compound & system & functional & remark & result \\
\hline
MgO(100) (clean surface) & surface Mg atom (bonded to 5 O, and to N of the adsorbate; 0.1 Å above the adsorbate-free surface's top heavy atom; one of 2 alike) beside intact adsorbed N2H4, coverage 0.71 per nm² & PBEsol ΔSCF on r2SCAN+rVV10 geometries & - & E_B(Mg 2p3/2) − E_B(substrate Mg 2p3/2) 0.62 eV \\
hydroxylated α-cristobalite SiO2(101) (single silanols, 4.9 OH/nm²) & Mg atom (bonded to 10 C, and to O of the surface) of intact adsorbed Mg(EtCp)2, coverage 0.61 per nm² & PBEsol ΔSCF on r2SCAN+rVV10 geometries & not checked against measurements & core-level Mg 2p3/2 binding-energy shift (relative to Mg bonded to 10 C in gaseous Mg(EtCp)2) -0.36 eV \\
amorphous Al2O3 with 7.2 OH per nm² & Mg atom (bonded to 2 C, and to 4 O of the surface) of intact adsorbed MgCp2, coverage 0.90 per nm² & PBEsol ΔSCF on r2SCAN+rVV10 geometries & not checked against measurements; one small patch, and a learned potential made the glass; the surface is metastable, as it has a lower form; partly dissociated, with a bond stretched by over 18%; a bond of the surface opens & core-level Mg 2p3/2 binding-energy shift (relative to Mg bonded to 10 C in gaseous MgCp2) -1.28 eV \\
clean (111) surface of iridium & Mg atom (bonded to 4 C, and to 3 Ir of the surface) of intact adsorbed MgCp2, coverage 0.98 per nm² & PBEsol ΔSCF on r2SCAN+rVV10 geometries & not checked against measurements; partly dissociated, with a bond stretched by over 18% & core-level Mg 2p3/2 binding-energy shift (relative to Mg bonded to 10 C in gaseous MgCp2, after adding the adsorbate-free surface's work function) -0.63 eV \\
(0001) surface of β-Si3N4 with NH2 and NH coverages of 6.0 and 6.0 nm⁻² & Mg atom (in C5H5Mg; bonded to 2 C, and to 3 N of the surface) of the adsorbed product of the step N-H* + MgCp2 → N-Mg(C5H5)* + CpH, coverage 0.67 per nm² & HSE06 ΔSCF on r2SCAN+rVV10 geometries & not checked against measurements; the product may have lower forms & core-level Mg 2p3/2 binding-energy shift (relative to Mg bonded to 10 C in gaseous MgCp2) -2.56 eV \\